Simulation summary

When Sc2PSe (P4/mmm, no. 123) is calculated with PET-OMAD-S (machine-learned potential), the elastic constant C44 is 37.68 GPa, the Voigt-Reuss-Hill Poisson ratio ν_VRH is 0.234, the longitudinal acoustic velocity (polycrystalline average) is 6.077 km s⁻¹, the vt (polycrystal) is 3.579 km s⁻¹ and the ΘD (elastic) is 444.2 K. When Cu2NiPt (P4/mmm, no. 123) is calculated with EAM (force field), the elastic constant C44 is 87.36 GPa, the Voigt-Reuss-Hill Poisson ratio ν_VRH is 0.352, the longitudinal acoustic velocity (polycrystalline average) is 4.375 km s⁻¹, the vt (polycrystal) is 2.088 km s⁻¹ and the ΘD (elastic) is 308.0 K. When Rb2CaBr2I2 (I4/mmm) is calculated with SevenNet-0 (machine-learned potential), the elastic constant C44 is 0.62 GPa, the largest normal-mode wavenumber at the simulation cell's Brillouin-zone center is 193.6 cm⁻¹, the Voigt-Reuss-Hill Poisson ratio ν_VRH is 0.377, the longitudinal acoustic velocity (polycrystalline average) is 2.234 km s⁻¹, the vt (polycrystal) is 0.993 km s⁻¹ and the ΘD (elastic) is 94.93 K. We ran PBEsol on Hg3ZnSe4 (I-42m) and found that its elastic constant C44 is 25.15 GPa, its Voigt-Reuss-Hill Poisson ratio ν_VRH is 0.358, its longitudinal acoustic velocity (polycrystalline average) is 3.202 km s⁻¹, its vt (polycrystal) is 1.507 km s⁻¹ and its ΘD (elastic) is 168.2 K. When In3PSb2 (I-4m2, no. 119) is calculated with PBEsol, the elastic constant C44 is 29.56 GPa, the Voigt-Reuss-Hill Poisson ratio ν_VRH is 0.297, the empirically estimated Vickers hardness is 3.477 GPa, the longitudinal acoustic velocity (polycrystalline average) is 3.816 km s⁻¹, the vt (polycrystal) is 2.052 km s⁻¹ and the ΘD (elastic) is 216.4 K. When Mn2P (dimanganese phosphide) (P4/nmm, no. 129) is calculated with SevenNet-l3i5 (machine-learned potential) (remark: not the ground state), the elastic constant C44 is 57.51 GPa and the Voigt-Reuss-Hill Poisson ratio ν_VRH is 0.333. When ordered HgSe0.625Te0.375 (P3m1, no. 156) is calculated with Stillinger-Weber (force field), the elastic constant C44 is 15.09 GPa, the Voigt-Reuss-Hill Poisson ratio ν_VRH is 0.344, the longitudinal acoustic velocity (polycrystalline average) is 2.901 km s⁻¹, the vt (polycrystal) is 1.413 km s⁻¹ and the ΘD (elastic) is 151.9 K. We ran LDA on MgAuIn (F-43m) and found that its elastic constant C44 is 24.23 GPa, its Voigt-Reuss-Hill Poisson ratio ν_VRH is 0.369, its longitudinal acoustic velocity (polycrystalline average) is 3.584 km s⁻¹, its vt (polycrystal) is 1.631 km s⁻¹ and its ΘD (elastic) is 197.0 K. We ran PET-OMAD-S (machine-learned potential) on Al5N2As2Sb (R3m, no. 160) and found that its elastic constant C44 is 29.71 GPa, its Voigt-Reuss-Hill Poisson ratio ν_VRH is 0.345, its longitudinal acoustic velocity (polycrystalline average) is 5.377 km s⁻¹, its vt (polycrystal) is 2.615 km s⁻¹ and its ΘD (elastic) is 332.6 K. We ran MACE-MPA-0 (machine-learned potential) on ordered PdIn0.5Ga0.5 (P4/mmm, no. 123) and found that its elastic constant C44 is 33.99 GPa, its Voigt-Reuss-Hill Poisson ratio ν_VRH is 0.398, its longitudinal acoustic velocity (polycrystalline average) is 3.728 km s⁻¹, its vt (polycrystal) is 1.534 km s⁻¹ and its ΘD (elastic) is 203.2 K. We ran PET-OMAD-S (machine-learned potential) on Al4CuSi (R-3m, no. 166) and found that its elastic constant C44 is 26.10 GPa, its Voigt-Reuss-Hill Poisson ratio ν_VRH is 0.336, its longitudinal acoustic velocity (polycrystalline average) is 6.263 km s⁻¹, its vt (polycrystal) is 3.112 km s⁻¹ and its ΘD (elastic) is 407.7 K. We ran PET-OMat-S (machine-learned potential) on W3Ti2Ta (P4/mmm, no. 123) and found that its elastic constant C44 is 35.39 GPa, its Voigt-Reuss-Hill Poisson ratio ν_VRH is 0.418, its longitudinal acoustic velocity (polycrystalline average) is 4.133 km s⁻¹, its vt (polycrystal) is 1.552 km s⁻¹ and its ΘD (elastic) is 206.4 K. We ran PBEsol on LiTl (Pm-3m) and found that its elastic constant C44 is 27.42 GPa, its Voigt-Reuss-Hill Poisson ratio ν_VRH is 0.259, its longitudinal acoustic velocity (polycrystalline average) is 2.562 km s⁻¹, its vt (polycrystal) is 1.461 km s⁻¹ and its ΘD (elastic) is 178.2 K. When Sr2LiAsO (P4/mmm, no. 123) is calculated with PBEsol, the elastic constant C44 is 44.09 GPa, the Voigt-Reuss-Hill Poisson ratio ν_VRH is 0.195, the longitudinal acoustic velocity (polycrystalline average) is 5.146 km s⁻¹, the vt (polycrystal) is 3.167 km s⁻¹ and the ΘD (elastic) is 378.9 K. When NiRh2Ti (P4/mmm, no. 123) is calculated with SevenNet-l3i5 (machine-learned potential), the elastic constant C44 is 81.07 GPa, the Voigt-Reuss-Hill Poisson ratio ν_VRH is 0.355, the longitudinal acoustic velocity (polycrystalline average) is 5.639 km s⁻¹, the vt (polycrystal) is 2.675 km s⁻¹ and the ΘD (elastic) is 374.2 K. We ran SevenNet-l3i5 (machine-learned potential) on HfAl2MgO6 (R3, no. 146) and found that its elastic constant C44 is 90.43 GPa, its Voigt-Reuss-Hill Poisson ratio ν_VRH is 0.276, its longitudinal acoustic velocity (polycrystalline average) is 7.207 km s⁻¹, its vt (polycrystal) is 4.011 km s⁻¹ and its ΘD (elastic) is 617.9 K. We ran MACE-MPA-0 (machine-learned potential) on NiMnFe (I4mm, no. 107) and found that its elastic constant C44 is 117.0 GPa, its Voigt-Reuss-Hill Poisson ratio ν_VRH is 0.227, its longitudinal acoustic velocity (polycrystalline average) is 5.083 km s⁻¹, its vt (polycrystal) is 3.021 km s⁻¹ and its ΘD (elastic) is 442.4 K. When Cd4SSe2Te (R3m, no. 160) is calculated with PET-OMat-S (machine-learned potential), the elastic constant C44 is 13.40 GPa, the Voigt-Reuss-Hill Poisson ratio ν_VRH is 0.341, the longitudinal acoustic velocity (polycrystalline average) is 3.490 km s⁻¹, the vt (polycrystal) is 1.716 km s⁻¹ and the ΘD (elastic) is 183.7 K. We ran MACE-MPA-0 (machine-learned potential) on ZrAgAl (I4mm) and found that its elastic constant C44 is 70.95 GPa, its Voigt-Reuss-Hill Poisson ratio ν_VRH is 0.309, its longitudinal acoustic velocity (polycrystalline average) is 4.921 km s⁻¹, its vt (polycrystal) is 2.589 km s⁻¹ and its ΘD (elastic) is 327.3 K. We ran MACE-MPA-0 (machine-learned potential) on CoCuEuP2 (I-4m2, no. 119) and found that its elastic constant C44 is 69.39 GPa, its Voigt-Reuss-Hill Poisson ratio ν_VRH is 0.233, its longitudinal acoustic velocity (polycrystalline average) is 4.731 km s⁻¹, its vt (polycrystal) is 2.790 km s⁻¹ and its ΘD (elastic) is 370.1 K. We ran PET-OMAD-S (machine-learned potential) on Zn2Pb3S5 (R-3m, no. 166) and found that its elastic constant C44 is 30.99 GPa, its Voigt-Reuss-Hill Poisson ratio ν_VRH is 0.380, its longitudinal acoustic velocity (polycrystalline average) is 3.616 km s⁻¹, its vt (polycrystal) is 1.593 km s⁻¹ and its ΘD (elastic) is 193.2 K. We ran PET-OMat-S (machine-learned potential) on Ru3Ag2Co3 (P3m1, no. 156) (remark: not the ground state) and found that its elastic constant C44 is 43.70 GPa, its Voigt-Reuss-Hill Poisson ratio ν_VRH is 0.321, its longitudinal acoustic velocity (polycrystalline average) is 5.076 km s⁻¹, its vt (polycrystal) is 2.606 km s⁻¹ and its ΘD (elastic) is 363.0 K. When PdIrHfSc (F-43m, no. 216) is calculated with HSE06, the elastic constant C44 is 65.36 GPa, the Voigt-Reuss-Hill Poisson ratio ν_VRH is 0.374, the longitudinal acoustic velocity (polycrystalline average) is 4.339 km s⁻¹, the vt (polycrystal) is 1.948 km s⁻¹ and the ΘD (elastic) is 251.8 K. When TiV3C2N2 (I4/mmm) is calculated with PET-MAD-S 1.6 (machine-learned potential), the elastic constant C44 is 91.57 GPa, the Voigt-Reuss-Hill Poisson ratio ν_VRH is 0.273, the longitudinal acoustic velocity (polycrystalline average) is 8.603 km s⁻¹, the vt (polycrystal) is 4.810 km s⁻¹ and the ΘD (elastic) is 765.1 K.